Simulation summary

When a neutral H interstitial in Pd14AuBi in P4/mmm (32-atom cell, from the pure elements) is calculated with r2SCAN+SOC, the ΔEf is -0.1 eV.
When neutral Nb on the Au site (Nb(Au)) in tetragonal Nb2VAu2 in I4/mmm, no. 139 (25-atom cell, from the pure elements) is calculated with AM05 (remark: doubtful: it includes the strain energy of another functional's geometry), the ΔEf is 1.0 eV.
When a neutral missing Pt atom (v(Pt)) (site 3 of 4) in tetragonal ScPt9Sn2 in P4/mmm, no. 123 (24-atom cell, from the pure elements) is calculated with HSE06 hybrid DFT (remark: doubtful: it includes the strain energy of another functional's geometry), the ΔEf is 1.3 eV.
When a neutral missing Pd atom (v(Pd)) in tetragonal ZrPd2 in I4/mmm, no. 139 (27-atom cell, Pd-rich) is calculated with PET-OMAD-S (machine-learned potential), the ΔEf is 2.0 eV.